First-principles data

r²SCAN+SOC gives Sr3MgGe2O8 (C2/c) a valence spin splitting of 0.00 meV, a valence spin splitting coefficient α of 0.00 eV Å, a conduction spin splitting of 0.00 meV and a conduction spin splitting coefficient α of 0.00 eV Å.

r²SCAN+SOC gives K2Mg2PoO6 (C2/m) a valence spin splitting of 0.00 meV, a valence spin splitting coefficient α of 0.00 eV Å, a conduction spin splitting of 0.00 meV and a conduction spin splitting coefficient α of 0.00 eV Å.

r²SCAN+SOC predicts that TiP2S6 (Fdd2) has a valence spin splitting of 5 meV and a conduction spin splitting of 10 meV.

r²SCAN+SOC predicts that KTlHfF6 (P-31c) has a valence spin splitting of 0.00 meV, a valence spin splitting coefficient α of 0.00 eV Å, a conduction spin splitting of 0.00 meV and a conduction spin splitting coefficient α of 0.00 eV Å.

r²SCAN+SOC predicts that K2HgSnTe2Se2 (Fmm2) has a valence spin splitting of 9 meV, a conduction spin splitting of 4 meV and a conduction spin splitting coefficient α of 0.24 eV Å.

r²SCAN+SOC gives Nb2Ir2InSb (I-42d) a valence spin splitting of 0.00 meV, a valence spin splitting coefficient α of 0.05 eV Å and a conduction spin splitting of 0.00 meV.

r²SCAN+SOC gives InSbF6 (C2/m) a valence spin splitting of 0.00 meV, a valence spin splitting coefficient α of 0.00 eV Å, a conduction spin splitting of 0.00 meV and a conduction spin splitting coefficient α of 0.00 eV Å.

r²SCAN+SOC gives Sr2ZnSbN (P21/m) a valence spin splitting of 0.00 meV, a valence spin splitting coefficient α of 0.00 eV Å, a conduction spin splitting of 0.00 meV and a conduction spin splitting coefficient α of 0.00 eV Å.

r²SCAN+SOC gives Ag3(PF6)Cl2 (C2/m) a valence spin splitting of 0.00 meV, a valence spin splitting coefficient α of 0.00 eV Å, a conduction spin splitting of 0.00 meV and a conduction spin splitting coefficient α of 0.00 eV Å.

r²SCAN+SOC gives Mg2SeBr2 (P-3m1) a valence spin splitting of 0.00 meV, a valence spin splitting coefficient α of 0.00 eV Å, a conduction spin splitting of 0.00 meV and a conduction spin splitting coefficient α of 0.00 eV Å.

r²SCAN+SOC gives Ba3Y2MoO9 (P-3m1) a valence spin splitting of 0.00 meV, a valence spin splitting coefficient α of 0.00 eV Å, a conduction spin splitting of 0.00 meV and a conduction spin splitting coefficient α of 0.00 eV Å.

r²SCAN+SOC predicts that LaGa3SnS7 (P21/c) has a valence spin splitting of 0.00 meV, a valence spin splitting coefficient α of 0.00 eV Å, a conduction spin splitting of 0.00 meV and a conduction spin splitting coefficient α of 0.00 eV Å.